Computed values

trigonal HfSSe [No. 156] (under biaxial strain of -3% in the (0001) plane) was studied in AK13, where its calculated minimum direct band gap equals 1.996 eV.

Within HSE, cubic Sc-Rh-Ni-Li compound ScRhNiLi [No. 216] is found to have a calculated energy gap of 0.0 eV.

Within r2SCAN+SOC, trigonal NiTeSe [No. 156] (same cell size and shape as PdTeSe) is found to have a density of states N(E) averaged over approximately E_F ± 0.2 eV of 0.496 states/eV per atom and a mean Fermi speed of 4.466 10⁵ m/s.

monoclinic Ir2SOCl2 [No. 6] was studied in r2SCAN+D3(BJ) (remark: doubtful: the cell and its end members may not have kept one structure), where its alloy formation enthalpy from the P3m1 parent compounds IrSCl and IrOCl equals 8.137 meV per atom.

Within HSEsol, monoclinic NaK3N4Br2 [No. 8] (same cell size and shape as K3NaN4Cl2) is found to have a density of states N(E) averaged over approximately E_F ± 0.2 eV of 0.274 states/eV per atom.

Within HSE, tetragonal WFr2OCl5 [No. 107] (+3% biaxial strain parallel to (001), zero out-of-plane strain) (remark: doubtful: the average over energy may be far from the value at the Fermi level itself, and can even change the other way) is found to have a density of states N(E) averaged over approximately E_F ± 0.2 eV of 0.546 states/eV per atom.

Within WC, Ti5Mo [P-1] is found to have a density of states N(E) averaged over approximately E_F ± 0.2 eV of 1.269 states/eV per atom.

Within RS-DDH, BeCdSSe [Pmm2] is found to have a calculated minimum direct band gap of 2.614 eV.

Within SevenNet-l3i5 (machine-learned potential), GaVO4 [P2/c] (remark: doubtful: the cell is unstable against strain in DFT) is found to have a G_Hill of 48.87 GPa, a polycrystalline Young's modulus (Hill) of 134.7 GPa, a VRH Poisson's ratio of 0.378, a longitudinal sound velocity v_l (polycrystalline) of 7.020 km s⁻¹, a speed of sound (shear waves, polycrystal) of 3.105 km s⁻¹ and an elastic Debye temperature θ_D of 483.0 K.

Within HISS, rhombohedral Y2In2AlN5 (yttrium indium aluminum nitride) [No. 166] (applied [0001]–[11-20] shear of +3%) is found to have a calculated minimum direct band gap of 3.321 eV.

monoclinic ZrTi2O6 (zirconium titanium oxide) [No. 8] (P = 10 GPa) was studied in LDA+U (remark: doubtful), where its volume per atom equals 11 A^3/atom.

Within GGA-PBEsol, trigonal In4Al2AsBi5 [No. 156] is found to have a lowest q = 0 optical phonon frequency ν_opt (minus sign if imaginary) of 17.87 cm-1.

hexagonal NaCuS (sodium copper sulfide) [No. 194] was studied in r²SCAN, where its lowest q = 0 optical phonon frequency ν_opt (minus sign if imaginary) equals 64.73 cm-1.

Within mBJ, cubic Na8Se3S [No. 221] is found to have a conduction-band effective mass of 0.39 m₀.

rhombohedral BaSnF6 (barium tin fluoride) [No. 166] (+2% [11-20] uniaxial strain, lateral dimensions fixed) was studied in GGA-PBEsol, where its energy relative to the unstrained structure equals 1.435 meV per atom and its longitudinal stress in uniaxial tension (+) or compression (−) equals 1.445 GPa.

Within GGA-PBEsol, In2Ga5N7 [I-4m2] is found to have a conduction-band effective mass of 0.09 m₀.